First-principles data

At the DFT (r2SCAN) level, an In atom (bonded to 5 O; 3.66 Å from the defect) at an O vacancy (charge +2; the missing O was bonded to 3 In and 1 Ga; nearest metals Ga at 2.0 Å, In at 2.3 Å, In at 2.4 Å, In at 2.9 Å and In at 3.5 Å) in amorphous phase of In-Ga-Zn-O with 10:1:1 cation stoichiometry (remark: not checked against measurements; a learned potential made the glass; includes a lasting rearrangement of the glass; without the cell's charged background, about 0.2 eV higher per unit of positive charge; with the core hole its sign may differ) shows an initial-state In 1s core-level shift (CLS) from the mean In binding energy in the defect-free film of 0.00 eV and an initial-state In 1s core-level shift (CLS) from the same atom's binding energy in the pristine structure of 0.04 eV.
According to DFT (r2SCAN), an In atom (bonded to 4 O and 1 H; to 6 O without the defect; 1.94 Å from the defect) at an O vacancy holding two H (charge +2; as one H on metal and a hydroxyl; the missing O was bonded to 2 In and 1 Ga; nearest metals In at 2.0 Å, In at 2.1 Å, Ga at 2.8 Å, Ga at 3.0 Å and Ga at 3.4 Å) in amorphous phase of In-Ga-Zn-O with 3:2:1 cation stoichiometry (remark: not checked against measurements; a learned potential made the glass; without the cell's charged background, about 0.2 eV higher per unit of positive charge; with the core hole its sign may differ) has an initial-state In 1s core-level shift (CLS) from the mean In binding energy in the defect-free film of 0.71 eV and an initial-state In 1s core-level shift (CLS) from the same atom's binding energy in the pristine structure of 0.62 eV.
According to DFT (r2SCAN), an In atom (bonded to 5 O; 3.31 Å from the defect) at an O vacancy holding one H (charge +1; as H on metal; the missing O was bonded to 2 In and 1 Zn; nearest metals Zn at 1.9 Å, In at 2.2 Å, In at 2.5 Å, Zn at 3.2 Å and In at 3.2 Å) in a-InZnO (In:Zn = 5:1) (remark: not checked against measurements; a learned potential made the glass; without the cell's charged background, about 0.2 eV higher per unit of positive charge; with the core hole its sign may differ) has an initial-state In 1s core-level shift (CLS) from the mean In binding energy in the defect-free film of 0.17 eV and an initial-state In 1s core-level shift (CLS) from the same atom's binding energy in the pristine structure of 0.04 eV.
According to DFT (r2SCAN), an In atom (bonded to 5 O; 3.60 Å from the defect) at an O vacancy holding one H (charge -1; as H on metal; the missing O was bonded to 2 Ga and 1 Zn; nearest metals Ga at 1.4 Å, Ga at 2.1 Å, Zn at 2.6 Å, Ga at 2.9 Å and Ga at 3.1 Å) in amorphous phase of In-Ga-Zn-O with 1:2:1 cation stoichiometry (remark: not checked against measurements; a learned potential made the glass; it may ionize in a larger cell; metals trap two of the electrons, and in HSE06 such forms are almost never as stable as charge +1; without the cell's charged background, about 0.2 eV higher per unit of positive charge; with the core hole its sign may differ) has an initial-state In 1s core-level shift (CLS) from the mean In binding energy in the defect-free film of -0.42 eV and an initial-state In 1s core-level shift (CLS) from the same atom's binding energy in the pristine structure of -0.01 eV.
According to DFT (r2SCAN), an In atom (bonded to 6 O; 3.85 Å from the defect) at an O vacancy holding one H (charge +1; as H on metal; the missing O was bonded to 2 In and 2 Ga; nearest metals Ga at 2.0 Å, In at 2.0 Å, In at 2.2 Å, Ga at 2.5 Å and Ga at 3.7 Å) in a-InGaO (In:Ga = 2:1) (remark: not checked against measurements; a learned potential made the glass; without the cell's charged background, about 0.2 eV higher per unit of positive charge; with the core hole its sign may differ) has an initial-state In 1s core-level shift (CLS) from the mean In binding energy in the defect-free film of -0.16 eV and an initial-state In 1s core-level shift (CLS) from the same atom's binding energy in the pristine structure of 0.05 eV.
At the DFT (r2SCAN) level, an In atom (bonded to 6 O; 2.40 Å from the defect) at interstitial H (charge +1; as a hydroxyl; nearest metals In at 2.4 Å, In at 2.4 Å, In at 2.5 Å, In at 2.7 Å and In at 3.5 Å) in a-In2O3 (remark: not checked against measurements; a learned potential made the glass; the structure isn't a minimum in HSE06; without the cell's charged background, about 0.2 eV higher per unit of positive charge; with the core hole its sign may differ) shows an initial-state In 1s core-level shift (CLS) from the mean In binding energy in the defect-free film of 0.25 eV and an initial-state In 1s core-level shift (CLS) from the same atom's binding energy in the pristine structure of 0.24 eV.
According to DFT (r2SCAN), an In atom (bonded to 6 O; 3.60 Å from the defect) at interstitial H (charge -1; as a hydroxyl; nearest metals In at 2.5 Å, In at 2.6 Å, In at 2.6 Å, Ga at 2.7 Å and Zn at 3.0 Å) in amorphous phase of In-Ga-Zn-O with 5:1:3 cation stoichiometry (remark: not checked against measurements; a learned potential made the glass; it may ionize in a larger cell; metals trap two of the electrons, and in HSE06 such forms are almost never as stable as charge +1; without the cell's charged background, about 0.2 eV higher per unit of positive charge; with the core hole its sign may differ) has an initial-state In 1s core-level shift (CLS) from the mean In binding energy in the defect-free film of 0.05 eV and an initial-state In 1s core-level shift (CLS) from the same atom's binding energy in the pristine structure of 0.29 eV.
According to DFT (r2SCAN), an In atom (bonded to 5 O; 3.93 Å from the defect) at two interstitial H from a split H2 (charge 0; as one H on metal and a hydroxyl; the metals nearest to either H are In at 1.9 Å, In at 2.4 Å, Ga at 2.4 Å, In at 2.5 Å and In at 2.9 Å) in a-InGaO (In:Ga = 3:1) (remark: not checked against measurements; a learned potential made the glass; with the core hole its sign may differ) has an initial-state In 1s core-level shift (CLS) from the mean In binding energy in the defect-free film of 0.25 eV and an initial-state In 1s core-level shift (CLS) from the same atom's binding energy in the pristine structure of 0.07 eV.
At the DFT (r2SCAN) level, an In atom (bonded to 6 O; 3.80 Å from the defect) at an O vacancy with one H 5.5 Å away (charge +1; as H on metal; the missing O was bonded to 1 In and 2 Ga; the metals nearest to the vacant site are Ga at 1.8 Å, Ga at 2.1 Å, In at 2.3 Å, Ga at 2.8 Å and Ga at 3.3 Å) in amorphous phase of In-Ga-Zn-O with 2:3:1 cation stoichiometry (remark: not checked against measurements; a learned potential made the glass; without the cell's charged background, about 0.2 eV higher per unit of positive charge; with the core hole its sign may differ) shows an initial-state In 1s core-level shift (CLS) from the mean In binding energy in the defect-free film of 0.03 eV and an initial-state In 1s core-level shift (CLS) from the same atom's binding energy in the pristine structure of 0.01 eV.
According to DFT (r2SCAN), an In atom (bonded to 5 O; 2.81 Å from the defect) at interstitial H (charge +1; as a hydroxyl; nearest metals Zn at 2.6 Å, Ga at 2.8 Å, In at 2.8 Å, In at 2.8 Å and Ga at 2.9 Å) in amorphous phase of In-Ga-Zn-O with 2:1:3 cation stoichiometry (remark: not checked against measurements; a learned potential made the glass; includes a lasting rearrangement of the glass; without the cell's charged background, about 0.2 eV higher per unit of positive charge; with the core hole its sign may differ) has an initial-state In 1s core-level shift (CLS) from the mean In binding energy in the defect-free film of -0.42 eV and an initial-state In 1s core-level shift (CLS) from the same atom's binding energy in the pristine structure of 0.08 eV.
At the DFT (r2SCAN) level, an In atom (bonded to 6 O; 3.39 Å from the defect) at an O vacancy (charge 0; the missing O was bonded to 2 In and 2 Zn; nearest metals In at 1.8 Å, Zn at 1.8 Å, Zn at 2.5 Å, In at 2.7 Å and Zn at 3.1 Å) in a-InZnO (In:Zn = 1:2) (remark: not checked against measurements; a learned potential made the glass; with the core hole its sign may differ) shows an initial-state In 1s core-level shift (CLS) from the mean In binding energy in the defect-free film of -0.42 eV and an initial-state In 1s core-level shift (CLS) from the same atom's binding energy in the pristine structure of -0.15 eV.
At the DFT (r2SCAN) level, an In atom (bonded to 6 O; 3.56 Å from the defect) at an O vacancy holding two H (charge +2; as one H on metal and a hydroxyl; the missing O was bonded to 2 In and 2 Zn; nearest metals Zn at 1.9 Å, In at 2.1 Å, Zn at 2.6 Å, In at 3.0 Å and In at 3.6 Å) in amorphous In-Zn oxide (In:Zn = 1:1) (remark: not checked against measurements; a learned potential made the glass; without the cell's charged background, about 0.2 eV higher per unit of positive charge; with the core hole its sign may differ) shows an initial-state In 1s core-level shift (CLS) from the mean In binding energy in the defect-free film of 0.00 eV and an initial-state In 1s core-level shift (CLS) from the same atom's binding energy in the pristine structure of 0.01 eV.
At the DFT (r2SCAN) level, an In atom (bonded to 5 O and 1 H; to 6 O without the defect; 1.87 Å from the defect) at an O vacancy with one H 4.0 Å away (charge -1; as H on metal; the missing O was bonded to 2 In and 2 Zn; the metals nearest to the vacant site are In at 1.3 Å, In at 1.7 Å, In at 2.8 Å, Zn at 3.8 Å and Ga at 3.8 Å) in amorphous phase of In-Ga-Zn-O with 3:1:2 cation stoichiometry (remark: not checked against measurements; a learned potential made the glass; metals trap two of the electrons, and in HSE06 such forms are almost never as stable as charge +1; without the cell's charged background, about 0.2 eV higher per unit of positive charge; with the core hole its sign may differ) shows an initial-state In 1s core-level shift (CLS) from the mean In binding energy in the defect-free film of 0.21 eV and an initial-state In 1s core-level shift (CLS) from the same atom's binding energy in the pristine structure of 0.32 eV.
At the DFT (r2SCAN) level, an In atom (bonded to 5 O; 3.51 Å from the defect) at an O vacancy (charge +2; the missing O was bonded to 1 In and 3 Ga; nearest metals Ga at 2.2 Å, Ga at 2.3 Å, Ga at 2.3 Å, In at 2.7 Å and Ga at 3.0 Å) in a-InGaO (In:Ga = 1:1) (remark: not checked against measurements; a learned potential made the glass; without the cell's charged background, about 0.2 eV higher per unit of positive charge; with the core hole its sign may differ) shows an initial-state In 1s core-level shift (CLS) from the mean In binding energy in the defect-free film of 0.57 eV and an initial-state In 1s core-level shift (CLS) from the same atom's binding energy in the pristine structure of 0.31 eV.
At the DFT (r2SCAN) level, an In atom (bonded to 6 O; 3.42 Å from the defect) at an O vacancy (charge +2; the missing O was bonded to 3 In and 1 Zn; nearest metals In at 2.3 Å, In at 2.5 Å, In at 2.6 Å, In at 2.8 Å and Zn at 2.9 Å) in a-InZnO (In:Zn = 2:1) (remark: not checked against measurements; a learned potential made the glass; includes a lasting rearrangement of the glass; without the cell's charged background, about 0.2 eV higher per unit of positive charge; with the core hole its sign may differ) shows an initial-state In 1s core-level shift (CLS) from the mean In binding energy in the defect-free film of 0.09 eV and an initial-state In 1s core-level shift (CLS) from the same atom's binding energy in the pristine structure of 0.10 eV.
According to DFT (r2SCAN), an In atom (bonded to 6 O; 2.15 Å from the defect) at an O vacancy (charge +2; the missing O was bonded to 1 In and 2 Ga; nearest metals Ga at 2.1 Å, In at 2.1 Å, Ga at 2.2 Å, Ga at 2.6 Å and Ga at 3.4 Å) in amorphous In-Ga oxide (In:Ga = 1:2) (remark: not checked against measurements; a learned potential made the glass; without the cell's charged background, about 0.2 eV higher per unit of positive charge; with the core hole its sign may differ) has an initial-state In 1s core-level shift (CLS) from the mean In binding energy in the defect-free film of 0.20 eV and an initial-state In 1s core-level shift (CLS) from the same atom's binding energy in the pristine structure of 0.14 eV.
At the DFT (r2SCAN) level, an In atom (bonded to 5 O; 3.35 Å from the defect) at an O vacancy with one H 2.4 Å away (charge -1; as H on metal; the missing O was bonded to 1 In and 2 Zn; the metals nearest to the vacant site are Zn at 1.5 Å, Zn at 1.6 Å, In at 2.4 Å, Zn at 2.8 Å and Zn at 2.9 Å) in amorphous phase of In-Ga-Zn-O with 5:1:6 cation stoichiometry (remark: not checked against measurements; a learned potential made the glass; it may ionize in a larger cell; metals trap two of the electrons, and in HSE06 such forms are almost never as stable as charge +1; without the cell's charged background, about 0.2 eV higher per unit of positive charge; with the core hole its sign may differ) shows an initial-state In 1s core-level shift (CLS) from the mean In binding energy in the defect-free film of -0.18 eV and an initial-state In 1s core-level shift (CLS) from the same atom's binding energy in the pristine structure of 0.17 eV.
According to DFT (r2SCAN), an In atom (with a share of the trapped electrons; neighbours O at 2.11, 2.11 and 2.19 Å; nearest metal Ga at 2.62 Å; 1.33 Å from the defect) at an O vacancy with one H 2.7 Å away (charge -1; as H on metal; the missing O was bonded to 1 In, 1 Ga and 1 Zn; the metals nearest to the vacant site are In at 1.3 Å, Ga at 1.6 Å, Zn at 2.7 Å, In at 3.1 Å and Ga at 3.4 Å) in amorphous InGaZnO4 generated with a cooling rate of 270 K/ps (remark: not checked against measurements; a learned potential made the glass; metals trap two of the electrons, and in HSE06 such forms are almost never as stable as charge +1; without the cell's charged background, about 0.2 eV higher per unit of positive charge; with the core hole its sign may differ) has an initial-state In 1s core-level shift (CLS) from the mean In binding energy in the defect-free film of 0.35 eV and an initial-state In 1s core-level shift (CLS) from the same atom's binding energy in the pristine structure of 0.60 eV.
According to DFT (r2SCAN), an In atom (neighbours O at 2.08, 2.13, 2.18 and 2.29 Å; H at 1.81 Å; nearest metal In at 3.09 Å; 1.81 Å from the defect) at an O vacancy holding one H (charge +1; as H on metal; the missing O was bonded to 3 In and 1 Zn; nearest metals In at 2.0 Å, In at 2.3 Å, Zn at 2.6 Å, In at 2.7 Å and In at 3.6 Å) in a-InZnO (In:Zn = 1:3) (remark: not checked against measurements; a learned potential made the glass; without the cell's charged background, about 0.2 eV higher per unit of positive charge; with the core hole its sign may differ) has an initial-state In 1s core-level shift (CLS) from the mean In binding energy in the defect-free film of 0.37 eV and an initial-state In 1s core-level shift (CLS) from the same atom's binding energy in the pristine structure of 0.39 eV.
According to DFT (r2SCAN), an In atom (bonded to 6 O; 4.00 Å from the defect) at an O vacancy holding one H (charge -1; as H on metal; the missing O was bonded to 3 Ga; nearest metals Ga at 1.6 Å, Ga at 1.8 Å, Ga at 2.5 Å, Ga at 3.4 Å and Ga at 3.6 Å) in a-InGaO (In:Ga = 1:5) (remark: not checked against measurements; a learned potential made the glass; metals trap two of the electrons, and in HSE06 such forms are almost never as stable as charge +1; without the cell's charged background, about 0.2 eV higher per unit of positive charge; with the core hole its sign may differ) has an initial-state In 1s core-level shift (CLS) from the mean In binding energy in the defect-free film of -0.77 eV and an initial-state In 1s core-level shift (CLS) from the same atom's binding energy in the pristine structure of -0.20 eV.
At the DFT (r2SCAN) level, an In atom (bonded to 5 O; 3.87 Å from the defect) at an O vacancy holding two H (charge 0; as two H on metals; the missing O was bonded to 4 In; nearest metals In at 2.1 Å, In at 2.2 Å, In at 2.3 Å, In at 2.4 Å and Ga at 3.2 Å) in amorphous phase of In-Ga-Zn-O with 4:1:1 cation stoichiometry (remark: not checked against measurements; a learned potential made the glass; with the core hole its sign may differ) shows an initial-state In 1s core-level shift (CLS) from the mean In binding energy in the defect-free film of -0.16 eV and an initial-state In 1s core-level shift (CLS) from the same atom's binding energy in the pristine structure of -0.02 eV.
According to DFT (r2SCAN), an In atom (bonded to 6 O; 3.84 Å from the defect) at an O vacancy (charge +2; the missing O was bonded to 1 In, 1 Ga and 1 Zn; nearest metals In at 2.3 Å, Zn at 2.7 Å, Zn at 2.7 Å, Ga at 3.2 Å and Ga at 3.4 Å) in amorphous phase of In-Ga-Zn-O with 4:2:3 cation stoichiometry (remark: not checked against measurements; a learned potential made the glass; includes a lasting rearrangement of the glass; without the cell's charged background, about 0.2 eV higher per unit of positive charge; with the core hole its sign may differ) has an initial-state In 1s core-level shift (CLS) from the mean In binding energy in the defect-free film of -0.25 eV and an initial-state In 1s core-level shift (CLS) from the same atom's binding energy in the pristine structure of -0.24 eV.